First-principles data

A neutral barium vacancy defect (VBa) in Ba$_2$GaNbO$_6$ (barium gallium niobium oxide) (space group P4/mmm) (30-atom cell, from the pure elements) was studied in r²SCAN+D3(BJ)-ATM (remark: doubtful: it includes the strain energy of another functional's geometry), where its defect formation energy equals 9.7 eV.
Within GGA-PBEsol, ordered In$_{0.4}$Al$_{0.6}$P (space group C2) is found to have a lowest optical phonon at the zone centre (negative if imaginary) of 85.32 cm⁻¹.
Within mBEEF, the (110) surface of Ag-Cu compound AgCu$_2$ (space group I4/mmm) (9.6 Å film) (remark: doubtful: it includes the strain energy of another functional's geometry) is found to have a surface energy of 1.1 J/m2.
The (010) surface of Ni-Yb compound NiYb (space group Pnma) (7.8 Å film) was studied in BEEF-vdW (remark: doubtful: it includes the strain energy of another functional's geometry), where its surface energy equals 1.1 J/m2.
the L10 VRh(101) surface (6.5 Å film) was studied in r²SCAN+rVV10 (remark: doubtful: it includes the strain energy of another functional's geometry), where its surface energy equals 2.8 J/m2.
Mo2SeTe3 (space group C2/m) was studied in rev-vdW-DF2, where its volume equals 24 Å³/atom.
A neutral Au interstitial in MgAu5Bi (space group P4/mmm) (28-atom cell) was studied in HSE, where its density of states within about 0.4 eV of the Fermi level equals 0.284 states/eV per atom.
Within vdW-DF-cx, a gold atom occupying a palladium lattice site (AuPd) (next to 3 Ge and 9 Pd) in Pd$_{25}$Ge$_9$ (palladium germanide) (space group P$\bar{3}$) (1 in 25) (remark: doubtful: it includes the strain energy of another functional's geometry) is found to have a substitution energy of 0.5 eV.
Within HSE06+D3(BJ), neutral antisite selenium on the sulfur sublattice (SeS) in TiPt$_2$S$_2$Se$_4$ (space group P$\bar{3}$m1) (36-atom cell, from the pure elements) (remark: doubtful: it includes the strain energy of another functional's geometry) is found to have a defect formation energy of 0.2 eV.
A neutral molybdenum vacancy defect ($\mathrm{Va_{Mo}}$) (site 1 of 2) in Mo$_3$VTe$_8$ (molybdenum vanadium telluride) (space group P$\bar{6}$m2) (36-atom cell) was studied in PBEsol+DMFT, where its largest lasting moment of a d shell in the paramagnet equals 0.776 μB and its largest instantaneous moment of a d shell equals 2.017 μB.
Within r²SCAN, an aluminum atom occupying a silver lattice site (AlAg) in chalcopyrite silver gallium telluride (25% Al) is found to have a lattice constant a of 6.427 Å, a lattice constant c of 12.30 Å, a mean distance from the doped site to its 4 nearest neighbours of 2.643 Å and a change in volume per atom of 3.435 %.
Within GFN1-xTB (tight binding), a germanium atom occupying a carbon lattice site (GeC) in Si$_5$C (space group P$\bar{4}$m2) (1 in 8) is found to have a density of states within about 0.4 eV of the Fermi level of 0.054 states/eV per atom.
Within MS-B86bl, Y$_5$InSe$_4$ (yttrium indium selenide) (space group I4/m) is found to have a density of states within about 0.2 eV of the Fermi level of 0.350 states/eV per atom.
Within HSE, a carbon atom occupying a sulfur lattice site (CS) in Y$_5$SnS$_4$ (yttrium tin sulfide) (space group I4/m) (1 in 12) is found to have a density of states within about 0.4 eV of the Fermi level of 0.278 states/eV per atom.
Within r²SCAN-L, a neutral yttrium vacancy defect (VY) (next to 6 Al and 1 Pt) in Y-Pt-Al compound Y$_4$PtAl$_3$ (space group Pmm2) (32-atom cell, from the pure elements) (remark: doubtful: it includes the strain energy of another functional's geometry) is found to have a defect formation energy of 2.7 eV.
Within SOGGA, neutral antisite chromium on the palladium sublattice (CrPd) (site 2 of 5) in CrPd$_{14}$Te (chromium palladium telluride) (space group P4/mmm) (32-atom cell, from the pure elements) (remark: doubtful: it includes the strain energy of another functional's geometry) is found to have a defect formation energy of 0.0 eV.
Within HISS, KInO$_2$ (potassium indium oxide) (space group P6$_3$/mmc) is found to have a computed smallest direct gap of 4.717 eV.
A neutral vacant W site in Co1 Mg2 O6 W1 (space group R3, #146) (40-atom simulation cell) was studied in PBEsol+SOC, where its net spin moment of the cell equals 11.98 μB, its largest spin moment on one atom equals 2.573 μB and its largest orbital moment on one atom, in size equals 0.176 μB.
Within GGA-PBEsol, Zn2HfSiO6 (space group R3) is found to have a volume of 10 Å³/atom.
Within LDA, a neutral molybdenum vacancy defect (VMo) in dimolybdenum carbide (Mo$_2$C) (space group Pnnm) (24-atom cell, Mo-rich) (remark: doubtful: it includes the strain energy of another functional's geometry) is found to have a defect formation energy of 3.2 eV.
Within HSE, the (110) surface of gallium vanadate (GaVO$_4$) (space group Cmcm) (13.8 Å film) is found to have a surface energy of 2.1 J/m2.
Within vdW-DF3-opt1, Pb substituting for Sn in alpha-Sn (space group Fd-3m) (1 in 32) (remark: doubtful: it includes the strain energy of another functional's geometry) is found to have a substitution energy of 0.4 eV.
Within HSE, beta-CeZnPO is found to have a density of states within about 0.4 eV of the Fermi level of 0.000 states/eV per atom and a largest spin moment on one atom of 0.887 μB.
Within HSE, the (100) surface of Ba-Au-Ga compound BaAu$_2$Ga$_2$ (space group I4/mmm) (4.5 Å film) is found to have a computed band gap of 0.0 eV.
The (0001) surface of MgCoO$_3$ (magnesium cobalt oxide) (space group R$\bar{3}$) (4.5 Å film) was studied in r²SCAN, where its largest spin moment on one atom equals 0.747 μB.
The (110) surface of TiAuZn2 (space group Fm-3m) (6.6 Å film) was studied in r²SCAN, where its surface energy equals 1.4 J/m2.
A copper atom occupying a mercury lattice site (CuHg) in mercuric oxide (HgO) (space group C2/c) (1 in 18) was studied in r²SCANh, where its computed widest gap near the Fermi level equals 1.813 eV, its computed gap between filled and empty levels equals 1.813 eV, its net spin moment of the cell equals 1 μB and its largest spin moment on one atom equals 0.689 μB. As measured, undoped HgO (Pnma) has a band gap of 2.19 eV (photoconductivity).
A (11-20) film of CaAuAs (about 11 Å thick (on the ordered crystal's own axes), with P for the outermost As) was studied in GGA-PBEsol, where its mean distance to the nearest neighbour equals 2.611 Å, its height between the outermost atoms equals 8.974 Å and its distance from a replaced site to the nearest atom of the rest of the film equals 2.348 Å.
The (100) surface of AuTlS2 (space group P4/mbm) (7.4 Å film) was studied in GGA-PBEsol, where its surface energy equals 0.1 J/m2.
the Au-Zn-Cu compound Au$_{12}$ZnCu$_3$ (space group Im$\bar{3}$m) was studied in r²SCAN, where its density equals 16.71 g/cm³, its mean distance to the nearest neighbour equals 2.839 Å, its lattice constant a equals 8.044 Å, its mean distance from Cu to its 12 nearest neighbours equals 2.842 Å and its mean distance from Zn to its 12 nearest neighbours equals 2.849 Å.
An arsenic atom occupying an oxygen lattice site (AsO) in rutile tin dioxide (space group P4$_2$/mnm) (3.12% As) was studied in GGA-PBEsol, where its net spin moment of the cell equals 0.926 μB and its largest spin moment on one atom equals 0.409 μB.
Within r²SCAN, Y$_6$GaTe$_5$ (yttrium gallium telluride) (space group C2/m) is found to have an energy of formation of -1.5 eV/atom.